Simulation summary

At the level of a mean-field microkinetic model on optB88-vdW//rev-vdW-DF2 (worse than guessing on published processes), W growth on W(110) by thermal ALD, half-cycle A: WOF4, half-cycle B: (CH3)3CNH2 (doses: 10 Pa for 2 s then 100 Pa for 10 s, with 5 s purges) (remark: this model missed its lab check; saturation is unsure, as dense layers rebuild the surface; no growth of W; that may be false, as this functional puts deposition too far uphill) shows a net growth per cycle (GPC) of W at 100 °C of 0.00 atoms/nm², a net growth per cycle (GPC) of W at 300 °C of 0.00 atoms/nm² and a net growth per cycle (GPC) of W at 400 °C of 0.00 atoms/nm².